* trigonal ZrSi3C4 in #156: r2SCAN+rVV10 electron band mass 1.18 m_e
* Al2AsSb in P-4m2: PBEsol electron band mass 0.13 m_e
* rhombohedral Ag6SiMoO8 in #146, +2.25% biaxial strain in (10-10), no Poisson relaxation: PBE electron band mass 0.57 m_e
* rhombohedral ordered InAl0.5Ga0.5O3 in #146: LDA electron band mass 0.23 m_e
* monoclinic W2AlCuO8 in #3: PBE electron band mass 2.06 m_e
* β-quartz SiO2, biaxially strained by -3% in the (10-10) plane: GLLB-SC electron band mass 0.57 m_e; vs measured: SiO2 (amorphous): electron mass 0.5 m_e (film, tunnelling effective mass, thermally grown thin oxide, Fowler-Nordheim tunnelling)
* tetragonal NbBa2ScO6 in #123, biaxially strained by +4.5% in the (001) plane: PBE (remark: doubtful) electron band mass 0.50 m_e
* tetragonal ZrAl2SrO6 in #123: r2SCAN electron band mass 0.65 m_e
* PbSnO3 in P4mm: LDA electron band mass 0.27 m_e
* monoclinic NbBiAlLiO6 in #6: PBEsol (remark: doubtful) electron band mass 1.47 m_e
* cubic perovskite SnCaO3, at 1.5 GPa: r2SCAN electron band mass 0.25 m_e
* SnGeSi2O8 in Pm: LDA electron band mass 0.35 m_e
* tetragonal Sn2LaCsO6 in #121: PBEsol electron band mass 0.31 m_e
* hexagonal TiSiC2 in #186, biaxially strained by +3% in the (0001) plane: PBEsol electron band mass 0.42 m_e
* monoclinic ordered Mg0.5Cd0.5WO4 in #3, under uniaxial strain of +1.2% in the [001] direction: PBEsol electron band mass 2.53 m_e
* tetragonal ordered PbS0.4Se0.2Te0.4 in #107: MS2 electron band mass 1.51 m_e
* trigonal ordered Mg0.5Zn0.5O in #156, +2% biaxial strain in (0001), no Poisson relaxation: PBEsol electron band mass 0.25 m_e
* orthorhombic InBN2 in #25: LDA (remark: doubtful: the gap is so narrow that the bands may be inverted) electron band mass 0.19 m_e
* tetragonal HgLi6O4 in #137: SCAN electron band mass 0.58 m_e
* zircon (ZrSiO4): PBEsol (remark: doubtful) electron band mass 2.65 m_e
* h-BN in P63/mmc: LDA electron band mass 0.53 m_e
* Ga3Al2N5 in I-4m2: PBE electron band mass 0.21 m_e
* rhombohedral ordered MgS0.5Se0.5 in #166, +2.4% biaxial strain in (11-20), no Poisson relaxation: PBEsol (remark: doubtful) electron band mass 0.31 m_e
* rhombohedral CdPbS2 in #166: LDA electron band mass 0.22 m_e